Simulation summary

Formula; Symmetry; System; Functional; Remark; Result
potassium hexafluorophosphate (KPF₆); No. 148; (112̄0)-oriented surface, slab thickness = 3.7 Å; r2SCAN meta-GGA; -; "mean distance to the nearest neighbour 1.756 Å; distance between the film's outermost nuclei 2.276 Å; shortest distance between two atoms 1.610 Å"
MgYRh₂Sn₂; No. 12; -; r2SCAN meta-GGA; -; density of states within about 0.4 eV of the Fermi level 0.459 states/eV per atom
BaZn₂O₃; No. 71; -; MACE-MPA-0 (machine-learned potential); -; formation energy -1.91 eV/atom
Ba₄SSe₃; No. 166; -; r2SCAN meta-GGA; -; volume 35.8 Å³/atom
Ba₃Pt₇Sn₂; No. 12; neutral barium-on-platinum antisite (BaPt) (6-fold site), pure-element reservoirs, 36-atom supercell; r²SCAN+SOC; doubtful: it includes the strain energy of another functional's geometry; formation energy 2.23 eV
CsCl-type PdAl; -; bismuth dopant on a palladium site (BiPd), site fraction 1/16; DFT-LDA; doubtful: it includes the strain energy of another functional's geometry; substitution energy 4.23 eV
YAg₈; No. 139; (101)-oriented surface, slab thickness = 7.6 Å; SCAN+rVV10; doubtful: it includes the strain energy of another functional's geometry; surface energy 1.18 J/m2
In₇AlP₄As₄; No. 6; neutral indium vacancy (VIn) (site 5 of 7), pure-element reservoirs, 32-atom supercell; r2SCAN meta-GGA; doubtful: a missing or small moment may come from starting with too little spin, or none; formation energy 4.10 eV